Computed values

Compound	System	Theory	Remark	log10 of the net turnover frequency in s⁻¹ at 150 °C, neglecting competing reactions	log10 of the net turnover frequency in s⁻¹ at 250 °C, neglecting competing reactions	log10 of the net turnover frequency in s⁻¹ at 350 °C, neglecting competing reactions
methylated amorphous SiO2 (a model of SiOCH), with 2.8 Si-CH3 and 1.4 OH per nm²	reaction O-[C3H9Si]* + Ru(dmpd)2 → O-Ru(dmpd)* + [C3H9Si]dmpd (Ru(dmpd)2 = bis(2,4-dimethylpentadienyl)ruthenium) at a full inhibitor layer of (dimethylamino)trimethylsilane (bound by SiMe3(NMe2) + H* → SiC3H9* + C2H7N; 0.7 per nm²), 1.45 nm² cell, gas at 10 Pa	transition-state theory on ωB97M-V//r²SCAN+rVV10	not checked against measurements; from a constrained structure, not a true saddle; one patch of a glass that a learned potential made; the final products' energy is unknown; the slab may have a lower form; with estimated vibrations	-28.0	-22.8	-19.3
amorphous Si3N4 with 4.3 NH2 and 4.3 NH per nm²	reaction N-H* + Hf(MeCp)2Me(OMe) → N-Hf(MeCp)2Me* + MeOH (Hf(MeCp)2Me(OMe) = methoxo(methyl)bis(methylcyclopentadienyl)hafnium) at a full inhibitor layer of acetic acid (bound by AcOH + NH2* → C2H3O2* + NH3; 4.3 per nm²), 1.16 nm² cell, gas at 10 Pa	transition-state theory on rev-vdW-DF2//r²SCAN+rVV10	not checked against measurements; a spectator ligand has slipped on or left its metal; its edge-sharing tetrahedra may be unusually reactive; one patch of a glass that a learned potential made; the slab has a lower form; with estimated vibrations	-26.4	-22.4	-19.6